{"compound": "AsSb2Sc4Te", "space_group": "P2/m, no. 10", "system": "titanium-for-scandium substitution (Ti_Sc) (next to 2 As, 3 Sb and 1 Te), sublattice concentration 1/16", "method": "SOGGA", "N(E) within ~0.4 eV of E_F [states/eV per atom]": 0.405, "spin polarization near the Fermi level [%]": 6.87, "total magnetization of the cell [μ_B]": 0.809, "largest local spin magnetic moment μ_spin [μ_B]": 0.568}
{"compound": "Nb3Ru", "space_group": "Fm-3m", "method": "AM05", "N(E) within ~0.4 eV of E_F [states/eV per atom]": 0.623}